DFT results

HSE03 run on Ba2AgSbO6 [I4/m], (100) surface, 5.6 Å film finished: CBM depth below vacuum = 4.92 eV
HISS run on BaTiNiAs2, film with its surfaces parallel to the (100) planes, ≈12 Å thick, Ti → Zr substitution at the outermost Ti sites finished: highest spin magnetic moment among all atomic sites = 0.881 μ_B